Within RPBE//rev-vdW-DF2, the reaction Pt(cyclo[CCHCHCHCH])(CH3)3* → Pt(CH3)3* + cyclo[CCHCHCHCH]* on Si-terminated PtSi(011) (axes b < a < c) is found to have an activation barrier from the adsorbed reactant of 0.71 eV. SiH3(ads) → SiH2(ads) + H(ads) on Si-terminated TaSi2(10-12) was studied in optB88-vdW//rev-vdW-DF2 (remark: the same calculation in rev-vdW-DF2 missed its lab check), where its activation barrier from the adsorbed reactant equals 0.34 eV. Within r²SCAN+rVV10//rev-vdW-DF2, CHCHCHCHCH(ads) → CHCHCHCHC(ads) + H(ads) on the W(110) surface (remark: the same calculation in rev-vdW-DF2 missed its lab check) is found to have an activation barrier from the adsorbed reactant of 0.43 eV. MoCl5(ads) → MoCl4(ads) + Cl(ads) on the Mo(321) surface was studied in r²SCAN+rVV10//rev-vdW-DF2 (remark: the same calculation in rev-vdW-DF2 missed its lab check; the saddle has no imaginary mode on a rigid slab; it probably has a faster way to split; the saddle is mainly another motion than the bond's breaking; further bonds break past the saddle; the top lies below the separated reactants or products), where its activation barrier from the adsorbed reactant equals -0.01 eV and its energy of the transition state relative to the gas-phase reactant equals -7.65 eV. Within RPBE//rev-vdW-DF2, the loss of one H atom from adsorbed SiHCl to the Co/Si-terminated CoSi(100) surface, leaving SiCl* and H* is found to have an activation barrier from the adsorbed reactant of 0.15 eV. the reaction C2H4* → CH2CH* + H* on Ru(10-15) was studied in optB88-vdW//rev-vdW-DF2 (remark: the same calculation in rev-vdW-DF2 missed its lab check), where its activation barrier from the adsorbed reactant equals 0.54 eV and its energy of the transition state relative to the gas-phase reactant equals -1.17 eV. Within rev-vdW-DF2, splitting of COOH* into co-products CO* and OH* on the (211) face of rhodium (remark: this method missed its lab check) is found to have an activation barrier from the adsorbed reactant of 0.51 eV. SiBrCl(ads) → SiCl(ads) + Br(ads) on Si-terminated Mo3Si(110) was studied in r²SCAN+rVV10//rev-vdW-DF2 (remark: the same calculation in rev-vdW-DF2 missed its lab check), where its activation barrier from the adsorbed reactant equals 0.34 eV. Within optB88-vdW//rev-vdW-DF2, CH2CHC(ads) → CHCHC(ads) + H(ads) on the Ni(111) surface (remark: the same calculation in rev-vdW-DF2 missed its lab check) is found to have an activation barrier from the adsorbed reactant of 0.64 eV. the loss of one H atom from adsorbed CHNH2 to the Al/Rh-terminated RhAl(110) surface, leaving CNH2* and H* was studied in rev-vdW-DF2 (remark: this method missed its lab check), where its activation barrier from the adsorbed reactant equals 0.67 eV. the reaction chain-C6* → CCCCC* + C* on Si-terminated IrSi(011) (axes b < a < c) (chain-C6: a chain of bare carbon atoms) was studied in RPBE//rev-vdW-DF2, where its activation barrier from the adsorbed reactant equals 2.28 eV. Within optB88-vdW//rev-vdW-DF2, the reaction SiFI3* → SiI3* + F* on Ru/Si-terminated CsCl-type RuSi(110) (remark: the same calculation in rev-vdW-DF2 missed its lab check; only an estimate, as no saddle converged; further bonds break past the saddle) is found to have an activation barrier from the adsorbed reactant of 0.44 eV and an energy of the transition state relative to the gas-phase reactant of -0.69 eV. the reaction Al(Cp)* → Al* + (Cp)* on Al-terminated RuAl(100) was studied in r²SCAN+rVV10//rev-vdW-DF2 (remark: the same calculation in rev-vdW-DF2 missed its lab check; DFT didn't follow the whole path), where its activation barrier from the adsorbed reactant equals 0.40 eV and its energy of the transition state relative to the gas-phase reactant equals -0.59 eV. Within rev-vdW-DF2, surface decomposition of SiH3* to SiH2* + H* on the Si termination of tetragonal-phase MoSi2(112) (remark: this method missed its lab check; the saddle has no imaginary mode on a rigid slab) is found to have an activation barrier from the adsorbed reactant of 0.28 eV. Within rev-vdW-DF2, bond scission in SiH2N(C(CH3)(NCH(CH3)2))(CH(CH3)2)* giving iPr-amd* + SiH2* on CoSi2(110) with mixed Co/Si termination (iPr-amd: N,N'-diisopropylacetamidinate) (remark: this method missed its lab check; the barrier may be too low, as DFT didn't follow the whole path) is found to have an activation barrier from the adsorbed reactant of 0.52 eV. Within rev-vdW-DF2, the surface reaction Si(CH3)(OC(CF3)(CHC(CF3)(O)))(ads) → SiOC(CF3)(CHC(CF3)(O))(ads) + CH3(ads) on Cu(111) (remark: this method missed its lab check) is found to have an activation barrier from the adsorbed reactant of 1.63 eV. Within rev-vdW-DF2, CCHCH2CHC(ads) → CCHCHCHC(ads) + H(ads) on the Ir(111) surface (remark: this method missed its lab check) is found to have an activation barrier from the adsorbed reactant of 1.09 eV. the reaction SiClF2* → SiF2* + Cl* on Ni/Si-terminated NiSi(010) (axes b < a < c) was studied in RPBE//rev-vdW-DF2, where its activation barrier from the adsorbed reactant equals 0.20 eV. CH3CH(ads) → CH3C(ads) + H(ads) on Al-terminated Al3Ti(110) was studied in RPBE//rev-vdW-DF2, where its activation barrier from the adsorbed reactant equals 0.61 eV. Within optB88-vdW//rev-vdW-DF2, the reaction Al(Me-amd)(C2H5)* → Al(Me-amd)* + C2H5* on Al/Ir-terminated IrAl(110) (Me-amd: N,N'-dimethylacetamidinate) (remark: the same calculation in rev-vdW-DF2 missed its lab check; an earlier saddle may be higher) is found to have an activation barrier from the adsorbed reactant of 0.41 eV. Within optB88-vdW//rev-vdW-DF2, the surface reaction CCN* → C2* + N* on the Si-terminated MnP-type RhSi(011) surface (axes b < a < c) (remark: the same calculation in rev-vdW-DF2 missed its lab check) is found to have an activation barrier from the adsorbed reactant of 2.46 eV. Within r²SCAN+rVV10//rev-vdW-DF2, the reaction Al(MeCp)(CH3)* → Al(MeCp)* + CH3* on Al/Sc-terminated Al3Sc(111) (remark: the same calculation in rev-vdW-DF2 missed its lab check) is found to have an activation barrier from the adsorbed reactant of 0.60 eV. CO* dissociation to C* and O* on Mo5Si3(110) terminated by Si was studied in r²SCAN+rVV10//rev-vdW-DF2 (remark: the same calculation in rev-vdW-DF2 missed its lab check; the surface itself rearranges; a much lower path may exist), where its activation barrier from the adsorbed reactant equals 2.09 eV and its energy of the transition state relative to the gas-phase reactant equals 0.37 eV. Within optB88-vdW//rev-vdW-DF2, the loss of one Cl atom from adsorbed Al(C2H5)Cl2 to the Al/Ni-terminated NiAl(110) surface, leaving Al(C2H5)Cl* and Cl* (remark: the same calculation in rev-vdW-DF2 missed its lab check; the saddle has no imaginary mode on a rigid slab) is found to have an activation barrier from the adsorbed reactant of 0.43 eV and an energy of the transition state relative to the gas-phase reactant of -1.26 eV.